DFT results

Task: estimate the harmonic transition-state theory on optB88-vdW//rev-vdW-DF2 result for the reaction Ru(PhEt)(chd)* → Ru(chd)* + PhEt* on Ru(10-15) precovered with 11.8 H per nm² (1.69 nm² cell, PhEt: ethylbenzene, chd: 1,3-cyclohexadiene) (remark: the same calculation in rev-vdW-DF2 missed its lab check on clean surfaces' barriers; the barrier may be too high, as the path starts above the reactants' lowest state; any barrier to entering the layer is left out; may be too fast, as any rise to the separated fragments isn't counted).
Answer: log10 of the reactive sticking coefficient at 300 °C, neglecting site blocking by the layer 0.0

Task: estimate the harmonic transition-state theory on rev-vdW-DF2 result for SiH₃N(CH₃)₂* → SiH₂N(CH₃)₂* + H* on NiSi(111) (Ni/Si-terminated) with 1.9 nm⁻² of preadsorbed acetylacetonate (1.54 nm² cell, acac: acetylacetonate) (remark: this method missed its lab check on clean surfaces' barriers; the saddle has no imaginary mode on a rigid slab; may be too fast, as any rise to the separated fragments isn't counted).
Answer: log10 of the reactive sticking coefficient at 300 °C, neglecting site blocking by the layer -3.5